We ran r2SCAN+rVV10 on ScPd₃ in Fm-3m and found that its ρ_calc is 9.55 g cm⁻³, its cohesive energy is 5.10 eV atom⁻¹ and its total DOS at the Fermi energy is 0.394 per eV per atom.